{"formula": "tetragonal barium titanate (100)/indium monoselenide (0001) [P6_3/mmc] interface", "xc": "r²SCAN+rVV10", "interface separation energy [J/m²]": 0.34, "minimum interfacial distance [Å]": 2.98, "interfacial dipole [eV]": 0.11}